First-principles data

At the HSE06 (partly with r²SCAN force constants) + T-matrix and Boltzmann transport level, Fe at the Si position (Fe_Si) in zincblende carborundum (neutral) (remark: the same calculation in r2SCAN missed its lab check; may not be converged in the phonon mesh; from a small supercell, whose images affect the defect strongly) shows a defect concentration for a 10% reduction in lattice thermal conductivity at 300 K of 7.2e+18 per cm³ and a defect concentration for a 50% reduction in lattice thermal conductivity at 300 K of 1.5e+20 per cm³.
At the r²SCAN level, calcium- and hafnium-codoped wurtzite AlN, with 16.7% and 16.7% of cation sites occupied, respectively ((0001) film at -1% biaxial strain, one quasi-random Al32Ca8Hf8N48 cell) (remark: not checked against measurements) shows an a lattice parameter of 3.269 Å and a c of 5.206 Å.
At the dielectric-dependent range-separated hybrid r²SCAN level, Re on W's site in free-standing monolayer WSe2 (2H) under 2% biaxial compression (remark: such values missed their lab check) shows a (+1/0) defect level above the top of the valence band of 1.55 eV, a (+1/0) defect level below the bottom of the conduction band of 1.12 eV, a Fermi-level position of the +1/0 charge-state transition, with the vacuum level as zero of -4.15 eV, a (0/-1) defect level above the top of the valence band of 2.27 eV, a (0/-1) defect level below the bottom of the conduction band of 0.40 eV and a Fermi-level position of the 0/-1 charge-state transition, with the vacuum level as zero of -3.43 eV.
According to r²SCAN on PBEsol geometries, anti-site disordering in zirconium disilicide (Cmcm) (long-range order parameter 0.89, where 1 is ordered and 0 random) has a rough proportion of the projected density of states (PDOS) at the Fermi energy due to zirconium of 69 % and a rough proportion of the projected density of states (PDOS) at the Fermi energy due to silicon of 31 %.